Zn_Ni in rhombohedral Al4NiPt3 in R3 (1 in every 4 substituted) was studied in GGA-PBE (remark: doubtful: it includes the strain energy of another functional's geometry), where its substitution energy E_sub equals 0.84 eV.
Measurements on MnSi (P213) find an ordered moment of 0.4 μB (B20, for Mn, approximate, helical ordered state). B20 MnSi was studied in BLYP, where its electronic DOS in a window of about ±0.2 eV centered on the Fermi energy equals 0.665 states/eV per atom, its spin polarization P close to the Fermi level equals -39.73 % and its maximum atom-resolved spin moment equals 0.944 Bohr magnetons.
Within LDA, SnSi2Ge3 in P3m1 is found to have an electronic DOS in a window of about ±0.2 eV centered on the Fermi energy of 0.056 states/eV per atom.
Within r2SCAN+rVV10, a free-standing 2D crystal of trigonal Sn3SSe5 in P31m (1-layer) (remark: doubtful: it includes the strain energy of another functional's geometry) is found to have an E_form of -0.41 eV/atom.
In9Ga3Se9TeS2 in P31m was studied in LDA (remark: doubtful: it includes the strain energy of another functional's geometry), where its E_form equals -0.51 eV/atom.
Neutral v_Ba in orthorhombic CuBa2O3 in Immm (30-atom simulation cell, with respect to the elemental phases) was studied in GGA-PBEsol (remark: doubtful), where its defect formation energy equals 5.77 eV.
Within r²SCAN, neutral v_Ga in rhombohedral Ga2Li3 in R-3m (35-atom supercell) is found to have an electronic DOS in a window of about ±0.4 eV centered on the Fermi energy of 0.231 states/eV per atom.
Within GLLB-SC, orthorhombic SnGeSi4 in C2221 is found to have a mh* (harmonic average over directions) of 0.178 m₀.
Within GGA-PBEsol, In_Sn in kesterite-type SnZnCu2S4 (1 in every 4 substituted) (remark: doubtful: it includes the strain energy of another functional's geometry) is found to have a substitution energy E_sub of -0.54 eV.
The (110) surface of Si2N2O in Cmc21 (14.0 Å film) was studied in LDA, where its surface energy per unit area equals 2.11 J m⁻².
Within PET-OMat-S+D3(BJ) (machine-learned potential), Si substituting for Ga in InGaS3 in R3c (1 in 8) is found to have a substitution energy E_sub of 0.39 eV.
The (11-20) surface of MgCdSSe in P3m1 (8.3 Å film) was studied in MACE-MPA-0 (machine-learned potential), where its surface energy per unit area equals 0.32 J m⁻².
A free-standing 2D crystal of Bi2Sb4Se6Te3 was studied in GLLB-SC, where its calculated band-gap energy equals 1.43 eV.
Within HSE06@PBE, the (11-20) face of trigonal Be2CaCS in P3m1 (slab thickness = 5.1 Å) is found to have an E_vac − E_VBM of 3.82 eV.
The (11-20) face of hexagonal close-packed Ir (slab thickness = 8.3 Å) was studied in revPBE, where its electronic DOS in a window of about ±0.2 eV centered on the Fermi energy equals 1.179 states/eV per atom.
rhombohedral GaInLi3 in R3m was studied in vdW-DF-C09, where its electronic DOS in a window of about ±0.4 eV centered on the Fermi energy equals 0.192 states/eV per atom.
In experiments on ZrO2 (phase not stated), the electron affinity is 2.07 eV. Within GGA-PBEsol, the (100) face of t-ZrO2 (slab thickness = 7.2 Å) is found to have an EA of 2.59 eV.
Within r²SCAN, PdNi5 in C2/m is found to have a net magnetization of 0.68 μ_B/atom.
Within GGA-PBE, the (11-20) face of rhombohedral Ga4P2AsSb in R3m (slab thickness = 10.2 Å) is found to have an EA of 4.14 eV.
A neutral Sb-on-In antisite (next to 2 As and 2 Sb) in In4PAs2Sb in Amm2 (32-atom cell, from the pure elements) was studied in GGA-PBE, where its defect formation energy equals 1.35 eV.
Si_B in tetragonal CuBS2 in I-42d (1 in every 8 substituted) was studied in r²SCAN, where its a-axis length equals 5.025 angstrom, its c-axis lattice parameter equals 9.131 angstrom, its average nearest-neighbor distance at the 4-coordinate dopant site equals 2.148 angstrom and its relative change in mean atomic volume equals 2.565 %.
In the lab, bulk NbSe2 (P63/mmc) shows a band gap of 0 eV (a metal, no gap). A sheet of NbSe2 in P63/mmc (1 layer) was studied in RPBE, where its calculated band-gap energy equals 0.00 eV.
Within RPBE+D3, neutral In_Bi in orthorhombic InGaAsBi in Pmm2 (32-atom supercell at +2.4% (100) epitaxial strain, {100} in tetragonal indexing) is found to have an electronic DOS in a window of about ±0.4 eV centered on the Fermi energy of 0.198 states/eV per atom.
Within GGA-PBE, LiAg2 in P-3m1 is found to have an a-axis length of 2.929 angstrom, a c-axis lattice parameter of 6.865 angstrom, a D_calc of 7.252 g cm⁻³, a mean nearest-neighbor separation of 2.779 angstrom and a minimum interatomic distance of 2.779 angstrom.